crystal & symmetry & case & functional & remark & result \\
\hline
amorphous SiO$_{2}$ with 4.1 OH/nm² & - & bis(2,4-dimethylpentadienyl)ruthenium adsorbed on a full inhibitor layer of (dimethylamino)trimethylsilane (bound by SiMe3(NMe2) + H* → SiC3H9* + C2H7N; 2.8 per nm²), less one molecule per cell,, lateral cell area: 1.45 nm² & r2SCAN+rVV10 & one patch of a glass that a learned potential made; the slab has a lower form & shortest H–Si distance between the molecule and the surface (H in the molecule, Si in the surface) 2.91 angstrom; Ru height of the precursor above the pristine layer's top heavy atom 1.7 angstrom; Q$_{Bader}$(adsorbate) 0.01 e \\
diamond cubic Si & Fd$\bar{3}$m, No. 227 & point defect Pt$_{Si}$, charge +1, spin 1/2, about C3v symmetry, nucleus: Si with 4 Si at 2.35 to 2.36 Å, 5.88 Å from the atom with the most spin, mean of 3 alike & PBEsol on HSE06 geometries & - & net spin within the atom's Voronoi cell 0.011 electrons \\
amorphous Al2O3 with 7.2 F per nm² & - & reaction Al* + 3 F* + 2 Al(CH3)3(g) → Al vacancy + 3 AlF(CH3)2(g) at a top Al atom (originally bonded to 2 O and 2 F), 1.11 nm² cell & HSE06-D3(BJ)//r2SCAN+rVV10 & r2SCAN+rVV10 missed its lab check on which materials etch; one patch of a glass that a learned potential made; the surface is metastable, as it has a lower form & overall reaction energy, normalised to the number of atoms removed 2.67 eV \\
amorphous InGaZnO$_{4}$ with a low mass density of 5.24 g cm⁻³ & - & Zn atom (bonded to 4 O; 3.60 Å from the defect) at interstitial H (charge +1; as a hydroxyl; nearest metals Zn at 2.4 Å, In at 2.5 Å, In at 2.7 Å, In at 2.7 Å and Zn at 3.6 Å) & LAK on r2SCAN geometries & such values missed their lab check; a learned potential made the glass & ⁶⁷Zn quadrupolar coupling constant C_Q -22.3 MHz \\
V_Si near the fully strained Si$_{0.75}$Ge$_{0.25}$/Si(001) heterointerface & - & 7.5 Å from interface 1 into the Si, bonded to 4 Si atoms & DFT-HSE06 & one site in one model & total spin magnetisation in charge state +2 0.00 μB; R$_{min}$(Si-Si) across the vacancy (charge +2) 3.88 angstrom \\
NF3 adsorbed on hydroxylated monoclinic HfO2(-111), with 2.3 terminal OH and 2.3 bridging OH per nm² & - & coverage 0.76 per nm², intact & HSE06-D3//r2SCAN+rVV10 & not checked against measurements; at best metastable, as a reacted form is lower in r2SCAN+rVV10 & E$_{slab}$+ads − E$_{slab}$ − E$_{ads}$,free -0.37 eV \\
HexSH adsorbed on bare Ru(0001) & - & not dissociated, surface concentration 0.99E14 cm-2 & rev-vdW-DF2 & the same calculation in r2SCAN+rVV10 missed its lab check; at best metastable, as a reacted form is lower in r2SCAN+rVV10 & E$_{slab}$+ads − E$_{slab}$ − E$_{ads}$,free -2.02 eV \\
interstitial oxygen in amorphous indium gallium oxide (In:Ga = 1:1) & - & at a site where it rests at charge 0 as a peroxide ion, with O bonded to In at 2.17 Å, In at 2.19 Å, and O bonded to Ga at 1.96 Å, Ga at 2.20 Å, In at 2.29 Å & DFT-HSE06 & a learned potential made the glass; not checked against measurements, and a related check on crystals missed; one site in one model & (0/2-) defect level above the top of the valence band 1.85 eV \\
HfZrO$_{4}$ & Pc, No. 7 & diffusion of interstitial arsenic, an ordered alloy, path: the lowest for long-range travel along one line, charge -1 & DFT-HSE06 & a rival form or path lies close; not checked against measurements & migration volume (positive if pressure raises the barrier) -2.4 Å³; ∂E$_{m}$/∂ε$_{biax}$ in the (001) plane, tensile strain positive 88 meV/%; strain derivative of the migration barrier for uniaxial stress along [100] (tensile strain positive) -6 meV/% \\
bare Ge(100) p(2×2) surface with tilted dimers & - & C atom (bonded to 3 H and C) of intact adsorbed EtOH, coverage = 0.78/nm2 & r2SCAN ΔSCF on r2SCAN+rVV10 geometries & not checked against measurements & core-level C 1s binding-energy shift (relative to C bonded to 3 H and C in gaseous EtOH) -0.25 eV; initial-state part of the C 1s shift (relative to C bonded to 3 H and C in gaseous EtOH) 1.34 eV; final-state (screening) part of the C 1s shift (relative to C bonded to 3 H and C in gaseous EtOH) -1.59 eV \\
HF/HCl-induced Si–O scission in Si(OH)$_{3}$-OSiH$_{3}$ (a cluster mimicking SiO$_{2}$) in aqueous medium & - & 3 more waters included explicitly, 1 mol dm⁻³ etchant with its components already associated, proceeds associatively & ωB97M-V/C-PCM//B3LYP-D4 & this method missed its lab check; the change with temperature is unreliable & base-10 logarithm of the per-bond Eyring rate in s⁻¹ at 80 °C and a pre-associated etchant concentration of 1 mol L⁻¹ 1.7 \\
isolated system of one neutral scandium atom and one neutral rhodium atom & - & lowest electronic state found, classical scattering, repulsive part of the potential, vs. center-of-mass energy & scalar-relativistic ωB97M-V & not checked against measurements & MTCS at 100 eV 3.66 Å²; MTCS at 300 eV 2.37 Å²; MTCS at 1000 eV 1.34 Å²; MTCS at 3000 eV 0.679 Å² \\
amorphous In-Ga-Zn oxide (In:Ga:Zn = 4:2:3) & - & O atom (bonded to 2 Ga and 1 Zn; 2.62 Å from the defect) at an O vacancy (charge 0; the missing O was bonded to 2 In and 1 Ga; nearest metals Ga at 1.4 Å, In at 1.8 Å, In at 2.3 Å, Zn at 2.7 Å and Zn at 3.4 Å) & HSE06 on r2SCAN geometries & such values missed their lab check; a learned potential made the glass & C_Q(¹⁷O) 3.27 MHz \\
reaction Rh(Me-amd)* + H* → Rh* + HMe-amd* on Al/Rh-terminated RhAl(110) & - & HMe-amd: N,N'-dimethylacetamidine, Me-amd: N,N'-dimethylacetamidinate & harmonic transition-state theory on RPBE//rev-vdW-DF2 & the saddle is only one stage's, and another may be higher; a lower path, on which other bonds change too, may exist; DFT didn't follow the whole path & log10 of the forward rate coefficient in s⁻¹ per surface site at 200 °C, for unit coverages of the reactants 0.6; log10 of the forward rate coefficient in s⁻¹ per surface site at 300 °C, for unit coverages of the reactants 2.9; log10 of the forward rate coefficient in s⁻¹ per surface site at 400 °C, for unit coverages of the reactants 4.5; log10 of the site-normalized backward rate constant in s⁻¹ at unit coverages, 300 °C 9.7 \\
single arsenic atom substituted into the rhodium lattice 5.2 Å beneath the (110) face & - & - & RPBE on rescaled rev-vdW-DF2 geometries & the same calculation in rev-vdW-DF2 missed its lab check on pure metals & ΔE$_{sub}$ (As from AsH$_{3}$(g) − 3/2 H$_{2}$(g), Rh to Rh(s)) -0.51 eV \\
near-interfacial V_O in an amorphous Al$_{2}$O$_{3}$/In$_{3}$GaZn$_{2}$O$_{8}$ bilayer, both layers amorphous & - & interface 2, depth 0.6 Å into a-In$_{3}$GaZn$_{2}$O$_{8}$, CN(Al) = 1, CN(Ga) = 1, CN(In) = 1 & DFT-HSE06 & one site in one model; shallow levels aren't counted; a lower structure may be missing & only stable charge state within the gap of amorphous In$_{3}$GaZn$_{2}$O$_{8}$ 2 e \\
amorphous In$_{2}$O$_{3}$ & - & In atom (bonded to 5 O; 2.75 Å from the defect) at interstitial H (charge +1; as a hydroxyl; nearest metals In at 2.7 Å, In at 2.8 Å, In at 3.1 Å, In at 3.2 Å and In at 3.2 Å) & HSE06 on r2SCAN geometries & such values missed their lab check, which had only other elements; a learned potential made the glass; includes a lasting rearrangement of the glass & C_Q (e²qQ/h) of ¹¹⁵In -217 MHz \\
[MoO$_{3}$(OH)]⁻ + C$_{6}$H$_{8}$O$_{7}$ = [MoO$_{2}$(C$_{6}$H$_{6}$O$_{7}$)(OH)]⁻ + H$_{2}$O (aqueous) & - & ligand, in any protonation state: citrate & r2SCAN-D4/SMD//B3LYP-D4 with 12 explicit outer waters & not checked against measurements, and ωB97M-V/SMD's mean absolute error on binding constants is 1.8 log units & log K at 25 °C 5.1 \\
vacancy of Se beside a vacancy of Se across the layer in free-standing monolayer SnSe (puckered) & - & - & r2SCAN+rVV10 & such values missed their lab check & (0/-) defect level above the top of the valence band 0.93 eV; (0/-) defect level below the bottom of the conduction band 0.46 eV; ε(0/-1) vs. vacuum -3.72 eV \\
the gas-phase reaction Hf(CH3O)3Cp + SiH(OSiH3)3 → Hf(Si(OSiH3)3)(CH3O)2Cp + CH3OH & - & second reactant: a molecular model of a hydride; surface modeled: silica & PW6B95-D3(BJ)//ωB97X-D3(BJ) & not checked against measurements & ΔH$_{rxn}$ at 298 K 138.4 kJ mol⁻¹ \\
Sr-site-substituted SrTiO$_{3}$ in the perovskite structure (4 Ca per 8 f.u.) & - & (111) epilayer with 0% biaxial strain, single SQS realization, P1 symmetry, pseudocubic lattice constants a ≤ b ≤ c & DFT (LDA) & not checked against measurements & cell length a 3.811 angstrom; cell parameter along the b axis 3.814 angstrom; lattice parameter c 3.842 angstrom; unit-cell volume per formula unit (V/Z) 55.84 Å³ \\
monoclinic ZrO$_{2}$ & - & point defect Se$_{O}$, substitutional on Wyckoff letter e (multiplicity 4), CN(Zr) = 3, CN(O) = 1, overall mean neighbour distance 2.21 Å & r2SCAN with HSE06 band edges & an unsure finite-size correction; the host's gap may be too narrow & (6+/4+) defect level above the top of the valence band 0.86 eV; (6+/4+) defect level below the bottom of the conduction band 4.34 eV; (4+/2+) defect level above the top of the valence band 1.64 eV; (4+/2+) defect level below the bottom of the conduction band 3.57 eV \\
W & Im$\bar{3}$m, No. 229 & surface step with line direction [001] on the (110) plane, 1 ML high, unreconstructed & RPBE on rescaled PBEsol geometries & the same calculation in r2SCAN+rVV10 missed its lab check & step line energy normalised by that of a step running along [1$\bar{1}$1] 1.49; line energy of an isolated step (extrapolated from terraces 4.5 to 13.4 Å wide) 272.3 meV/Å \\
bulk SiGe (F-43m) in which 1.56% of the silicon sites are occupied by gallium (impurity density 3.7×10²⁰ cm⁻³) & - & ordered alloy supercell, periodic charge-neutral doping, pristine r2SCAN lattice constants, SOC not included & DFT-r2SCAN & not checked against measurements & conduction band energy at the L point with respect to the CBM in the pristine host 0.421 eV; shift of the L-point conduction band valley relative to E$_{C}$ after doping -0.003 eV \\
interstitial C defect in the near-interface region of a SiO$_{2}$/4H-SiC(1$\bar{1}$00) stack & - & 0.1 Å into the amorphous SiO2 from interface 1, bonded to 1 C + 1 O + 1 Si at charge +2, bonded to 1 C + 3 Si at charge -2 & DFT-HSE06 & one site in one model; includes a wider rearrangement of the stack; this method missed its lab check & 0/-1 trap level above the valence band edge of amorphous SiO$_{2}$ 5.04 eV; E$_{c}$ − E(0/-1), amorphous SiO$_{2}$ 2.44 eV \\
reaction 1/2 [CoCl2]2(g) + 5/3 SiH3CH3(g) → CoSi(s) + 2/3 SiCl3CH3(g) + 5/2 H2(g) + CH3(g) & - & - & ωB97M(2) with measured sublimation enthalpies and rev-vdW-DF2's formation energy of the solid & the same calculation in ωB97M-V missed its lab check & enthalpy of reaction at 298 K -1.14 eV \\
non-crystalline SiCN hydrogenated to 39 at.% H (cell formula Si$_{36}$N$_{22}$C$_{28}$H$_{54}$) & - & reaction Si-N + HBr → Si-Br + H-N of one molecule with one Si-N bond, 3 typical bonds, averaged & r2SCAN on r2SCAN+rVV10 geometries & barely checked against measurements; the glass is a bond-switching model; probably about 0.2 eV too low, to judge by coupled cluster on molecules; many such bonds gave no path; at some sites the molecule is no longer intact at the start & E$_{act}$ with respect to the molecule's most favorable state next to the bond 0.80 eV \\
O vacancy with added H near the amorphous Al$_{2}$O$_{3}$/amorphous InGa$_{3}$Zn$_{2}$O$_{8}$ interface & - & 5.2 angstroms inside the Al$_{2}$O$_{3}$ (amorphous) from interface 1 & DFT-HSE06 & one site in one model; a lower structure may be missing; the passivant doesn't stay bonded at the defect; not checked against measurements & hydrogen binding energy (positive when bound, relative to the free atom) for a charge-conserving reaction at q = +2 1.40 eV; detachment energy of hydrogen as a free atom when the Fermi level lies at the valence band edge of amorphous InGa$_{3}$Zn$_{2}$O$_{8}$ 5.41 eV; binding energy of H relative to a free H atom (positive if bound), Fermi level at midgap of amorphous InGa$_{3}$Zn$_{2}$O$_{8}$ 3.98 eV \\
Al–N(CH$_{3}$)$_{2}$ bond scission in Al(N(CH$_{3}$)$_{2}$)2F* yielding Al(N(CH$_{3}$)$_{2}$)F* and N(CH$_{3}$)$_{2}$* on the Al/Co-terminated CoAl(110) slab & - & - & optB88-vdW//rev-vdW-DF2 & this method puts whole depositions too far uphill & reaction energy with each species adsorbed separately 0.25 eV \\
Si$_{27}$C$_{18}$O$_{45}$H$_{54}$ model of organosilicate glass (SiCOH) with a methyl-to-silicon ratio of 2:3 & - & one Ar atom, site of lowest insertion energy in one supercell, nearest atom of the unperturbed glass 2.9 Å from its center, tightest contact Ar–H 3.01 Å & PBE0-D3(BJ) on r2SCAN+rVV10 geometries & not checked against measurements; the glass is a bond-switching model & dissolution energy (referenced to the free gas, negative if favorable) -0.18 eV \\
gas-phase ion-pair formation e⁻ + CH2=CMeCOOMe → CH3OCO⁻ + CH3CCH2⁺ + e⁻ & - & parent molecule: methyl methacrylate & B2GP-PLYP-D3(BJ)//ωB97X-D3(BJ) & not checked against measurements & thermodynamic threshold (T = 0 K) 10.54 eV \\
zinc-blende GaAs & - & As$_{Ga}$-O$_{As}$ pair, lowest-energy structure taken separately for each charge & DFT-r2SCAN & - & P$_{min}$ (q = -1, E$_{F}$ at VBM), lowest principal value of the elastic dipole tensor P$_{ij}$ (P > 0 for expansion) -14.3 eV; middle eigenvalue of the elastic dipole tensor, charge state -1, E$_{F}$ at the valence band maximum (positive for lattice expansion) -6.3 eV; maximum eigenvalue of the elastic dipole tensor P$_{ij}$ for q = -1 and E$_{F}$ = E$_{VBM}$ (positive = expansive) 1.9 eV \\